Crystal & Symmetry & Case & Theory & Remark & Formation energy from the elements [eV atom⁻¹] \\
\hline
SrMgCoGa2 & P4/mmm, tetragonal & ferromagnetic order & PBEsol & - & -0.28 \\
Zr3MoSe6 & R-3 & - & N12 & - & -1.06 \\
La3Pd2 & I4/mmm & - & HSE06 & doubtful: it relaxed to a cell whose proportions differ from the given one's by over 8% & -0.68 \\
CaSbAsO6 & P312, trigonal & - & PBEsol & - & -1.94 \\
Sn4HgS5 & R-3m & - & vdW-DF & doubtful: it includes the strain energy of another functional's geometry & -0.50 \\
CoNi5In2 & I4/mmm & - & AM05 & - & -0.02 \\
Ag3AsS4 & I-42m & - & PBEsol & - & -0.08 \\
Rb2AuCuTe2 & C2/m, monoclinic & - & mBEEF & - & -0.82 \\
TiTaS2Se2 & C2/m, monoclinic & - & r²SCAN+D3(BJ) & - & -1.27 \\
CsRb3Na2Li2Te4 & Fmm2 & - & PBEsol & - & -1.01 \\
Ta3Ga4 & Immm & - & r²SCAN & - & -0.09 \\
Y2TiNb3Ge4 & C222, orthorhombic & - & PBEsol & - & -0.69 \\
Cu4Ni & I4/mmm, tetragonal & - & HSE06 & doubtful: it includes the strain energy of another functional's geometry & 0.06 \\
Na2TiWN4 & I-4 & - & MS-PBEl & - & -0.71 \\
Li2InICl2 & I-42m, tetragonal & - & HSE06 & - & -1.41 \\
Cd5Ir6Al & Immm, orthorhombic & - & PET-OMat-S (machine-learned potential) & - & 0.11 \\